DFT results

| Crystal | Space group | Case | Functional | Remark | Result |
|---|---|---|---|---|---|
| BaTiO3 | Amm2 | F on O's site, site 4e at 0.5 0.24 0.27 | HSE | further charges may be stable; By its imaginary polar vibration the perfect crystal would distort at 0 K, and these numbers are for the undistorted form | zero phonon line (hole capture at charge 0) 3.29 eV; relaxation energy (hole capture at charge 0) 0.72 eV; mean phonon energy (hole capture at charge 0) 84 meV; lower bound on the Huang Rhys factor (hole capture at charge 0) 8.5; classical barrier to nonradiative capture (hole capture at charge 0) 2.30 eV; emission peak if radiative (hole capture at charge 0) 2.57 eV |
| sulvanite-type Cu3TaS4 | P-43m | Cl on S's site | r2SCAN with HSE06 band edges | - | zero phonon line (hole capture at charge 0) 1.93 eV; relaxation energy (hole capture at charge 0) 0.36 eV; mean phonon energy (hole capture at charge 0) 24 meV; lower bound on the Huang Rhys factor (hole capture at charge 0) 15.0; classical barrier to nonradiative capture (hole capture at charge 0) 1.69 eV; emission peak if radiative (hole capture at charge 0) 1.57 eV |
| Si2ON2 | Cmc21 | interstitial O | r2SCAN with HSE06 band edges | further charges may be stable | zero phonon line (electron capture at charge 0) 3.53 eV; relaxation energy (electron capture at charge 0) 3.79 eV |
| rutile SnO2 | P42/mnm | W on Sn's site | DD-RSH-CAM | further charges may be stable | zero phonon line (hole capture at charge +1) 2.48 eV; relaxation energy (hole capture at charge +1) 0.93 eV; mean phonon energy (hole capture at charge +1) 81 meV; lower bound on the Huang Rhys factor (hole capture at charge +1) 11.4; classical barrier to nonradiative capture (hole capture at charge +1) 0.64 eV; emission peak if radiative (hole capture at charge +1) 1.55 eV |